First-principles data

rhombohedral barium arsenate (Ba₃(AsO₄)₂) [R3̄m, no. 166] was studied in diffusion Monte Carlo on cohesion (with LDA's fixed nodes), where its DMC atomization energy per atom equals 5.17 eV atom⁻¹. orthorhombic LiCaN [Pnma, no. 62] was studied in diffusion Monte Carlo on cohesion (with LDA's fixed nodes), where its DMC atomization energy per atom equals 3.49 eV atom⁻¹. Within diffusion Monte Carlo on cohesion (with LDA's fixed nodes), monoclinic chlorine trifluoride oxide (ClOF₃) [Cm, no. 8] is found to have a DMC atomization energy per atom of 1.54 eV atom⁻¹. tetragonal rubidium tetrafluoroaluminate (RbAlF₄) [P4/mbm, no. 127] was studied in diffusion Monte Carlo on cohesion (with LDA's fixed nodes), where its DMC atomization energy per atom equals 5.00 eV atom⁻¹. Within diffusion Monte Carlo on cohesion (with LDA's fixed nodes), orthorhombic B₆Se [Pmna, no. 53] is found to have a DMC atomization energy per atom of 5.72 eV atom⁻¹. orthorhombic iodine monobromide (IBr) [Cmcm, no. 63] was studied in diffusion Monte Carlo on cohesion (with LDA's fixed nodes), where its DMC atomization energy per atom equals 1.35 eV atom⁻¹. rhombohedral KAgF₆ [R3̄, no. 148] was studied in diffusion Monte Carlo on cohesion (with LDA's fixed nodes), where its DMC atomization energy per atom equals 2.27 eV atom⁻¹. trigonal CaBePH [P3m1, no. 156] was studied in diffusion Monte Carlo on cohesion (with LDA's fixed nodes), where its DMC atomization energy per atom equals 3.60 eV atom⁻¹.